First-principles data

r²SCAN+D3(BJ) predicts that triclinic Rb<sub>2</sub>NbVO<sub>2</sub>I<sub>8</sub> (P-1) has a density of states within about 0.4 eV of the Fermi level of 0.382 states/eV per atom, a spin polarisation near the Fermi level of 16.83 %, a largest spin moment on one atom of 1.155 μB and an energy of mixing from RbVOI4 and RbNbOI4 in the C2/m structure of 12.83 meV/atom. PBEsol predicts that a H<sub>O</sub> center in PbFCl-type europium oxychloride (P4/nmm) (1 in 8) has a density of states within about 0.4 eV of the Fermi level of 1.903 states/eV per atom, a spin polarisation near the Fermi level of 100 %, a net spin moment of the cell of 49 μB and a largest spin moment on one atom of 6.143 μB. PBEsol predicts that a Fe<sub>Co</sub> center in cubic TiCoPdGa (F-43m) (1 in 8) (remark: doubtful) has a density of states within about 0.4 eV of the Fermi level of 0.777 states/eV per atom, a spin polarisation near the Fermi level of -8.76 %, a net spin moment of the cell of 2.358 μB and a largest spin moment on one atom of 1.532 μB. r2SCAN predicts that Y4Zn4AlPb (P4/m) (remark: doubtful) has a density of states within about 0.4 eV of the Fermi level of 0.590 states/eV per atom. r2SCAN gives a neutral Ba<sub>Pd</sub> center in hexagonal BaPdP (P-6m2) (24-atom cell) (remark: doubtful) a density of states within about 0.4 eV of the Fermi level of 0.336 states/eV per atom. BEEF-vdW gives Bi substituting for Ti (site 5 of 6) in Magnéli phase Ti6O11 (P-1) (1 in 12) a density of states within about 0.4 eV of the Fermi level of 0.452 states/eV per atom, a spin polarisation near the Fermi level of 37.14 %, a net spin moment of the cell of 2.942 μB and a largest spin moment on one atom of 0.541 μB. PBEsol predicts that a N<sub>O</sub> center (next to 1 Ga) in monoclinic Ca<sub>2</sub>MnGaO<sub>5</sub> (Cm) (1 in 20) has a density of states within about 0.4 eV of the Fermi level of 0.091 states/eV per atom, a spin polarisation near the Fermi level of 75.05 %, a net spin moment of the cell of 14.98 μB and a largest spin moment on one atom of 3.238 μB. r²SCAN+SOC gives SrCaIrAuIn4 (P1) a density of states within about 0.4 eV of the Fermi level of 0.433 states/eV per atom. r²SCAN+rVV10 predicts that orthorhombic Mg<sub>4</sub>YCu (Cmmm) has a density of states within about 0.4 eV of the Fermi level of 0.498 states/eV per atom. AM05 gives an Au<sub>Mg</sub> center (4-fold site) in hexagonal ordered Mg<sub>2.5</sub>Zn<sub>0.5</sub>Ga (P6<sub>3</sub>/mmc) (1 in 30) a density of states within about 0.4 eV of the Fermi level of 0.291 states/eV per atom. PBEsol gives MgHf5Ni6 (Immm) a density of states within about 0.4 eV of the Fermi level of 0.738 states/eV per atom. PBEsol predicts that a neutral v<sub>La</sub> center (next to 1 As, 2 S and 3 Te) in rhombohedral La<sub>8</sub>AsTe<sub>4</sub>S<sub>3</sub> (R-3m) (32-atom cell) has a density of states within about 0.4 eV of the Fermi level of 0.463 states/eV per atom. r2SCAN predicts that orthorhombic Ti<sub>4</sub>Ag<sub>5</sub>Au (Amm2) has a density of states within about 0.4 eV of the Fermi level of 0.667 states/eV per atom, a spin polarisation near the Fermi level of 11.49 % and a largest spin moment on one atom of 0.815 μB. LDA gives a Mo<sub>Bi</sub> center (next to 4 Se and 2 Te) in monoclinic Bi<sub>3</sub>TeSe<sub>3</sub> (P2<sub>1</sub>/m) (1 in 12) (remark: doubtful: the run may have ended in a false, metastable or unconverged electronic or spin state) a density of states within about 0.4 eV of the Fermi level of 0.579 states/eV per atom, a net spin moment of the cell of 0.000 μB and a largest spin moment on one atom of 0.000 μB. PBEsol gives tetragonal Y<sub>2</sub>CuAl<sub>7</sub> (P4mm) a density of states within about 0.4 eV of the Fermi level of 0.376 states/eV per atom. OFR2 predicts that a neutral v<sub>Hf</sub> center (15-fold site) in monoclinic Hf<sub>5</sub>AlSn<sub>2</sub> (C2/c) (32-atom cell) has a density of states within about 0.4 eV of the Fermi level of 0.825 states/eV per atom.